| crystal | system | functional | remark | isotropic ¹⁷O hyperfine coupling [MHz] | principal ¹⁷O hyperfine value (smallest in size) [MHz] | principal ¹⁷O hyperfine value (middle in size) [MHz] | principal ¹⁷O hyperfine value (largest in size) [MHz] |
|---|---|---|---|---|---|---|---|
| glassy Ga₂O₃ | O atom (neighbours Ga at 1.84 Å (which has 4 O), Ga at 1.85 Å (4 O), Ga at 2.09 Å (4 O); 2.84 Å from the defect) at an O vacancy holding one H (charge 0; as H on metal; the missing O was bonded to 3 Ga; nearest metals Ga at 1.8 Å, Ga at 1.8 Å, Ga at 2.5 Å, Ga at 3.1 Å and Ga at 3.4 Å) | HSE06 on r2SCAN geometries | not checked against measurements; a learned potential made the glass; this form is never the stable one in HSE06 | -94.0 | -83.0 | -84.0 | -115 |